* Cs2HgH2Br6 in C2/m: r2SCAN+rVV10 distance between the nearest hydrogen and bromine atoms 1.45 Å, distance between the nearest mercury and bromine atoms 2.71 Å, distance between the nearest cesium and bromine atoms 3.74 Å